Compound	Space group	Functional	Remark	E_form [eV per atom]
AcZn2PAs3N	Cm	PET-OMat-S (machine-learned potential)	-	-0.42
YAlSi2	P-3m1	MS2	doubtful: it includes the strain energy of another functional's geometry	-0.42
AgCuCo2O4	P-6m2	DFT (PBEsol)	-	-0.88
CaAg5	F-43m	DFT (PBEsol)	-	-0.16
Co3Ag2Cu3	P3m1	r2SCAN+rVV10	-	0.20
Zr3TiIn2C2	P3m1	DFT-LDA	doubtful: it includes the strain energy of another functional's geometry	-0.77
InAlGe2	P4/mmm	r2SCAN-L	-	0.26
TaTiCo6	P4/mmm	MACE-MPA-0 (machine-learned potential)	-	-0.25
La2RuTe	R-3m	r2SCAN meta-GGA	-	-0.92
SrPdTe	P-6m2	vdW-DF3-opt1	-	-1.15
CaAg2SiS3Se	P1	PET-OMAD-S (machine-learned potential)	-	-0.80
Zn2InGa3O8	R-3m	DFT (PBEsol)	-	-1.76